Simulation summary

* TiZr3N4 in #139: GGA-PBEsol V/N 11.3 Å3/atom
* TaTiRh6 in #225: PET-OMAD-S (machine-learned potential) V/N 13.9 Å3/atom